First-principles data

zinc-blende GaP(1 1 0), d_slab = 13.5 Å by HSE06@PBE -> calculated band gap E_g 1.60 eV [observed: bulk GaP (zincblende, F-43m): band gap 2.25 eV (300 K)]
W₂MoS₅Se (Cm, no. 8), two-dimensional structure, 2L by GGA-PBE -> calculated band gap E_g 1.22 eV